{"compound": "La₇Rh₃", "space_group": "No. 186", "experimental value": "band gap 0 eV (D10_2, a metal, no gap)", "method": "r2SCAN", "computed bandgap [eV]": 0.0}
{"compound": "Ba₂Pt₆SiP", "space_group": "No. 166", "method": "r2SCAN", "average volume per atom [Å³/atom]": 21}